Computed values

Calculations on Zn₂CdS₃ (zinc cadmium sulfide) in Cmc2₁, no. 36 with r²SCAN (remark: doubtful: it includes the strain energy of another functional's geometry) yield a mixing energy relative to CdS and ZnS in the P63mc structure of 3.464 meV per atom.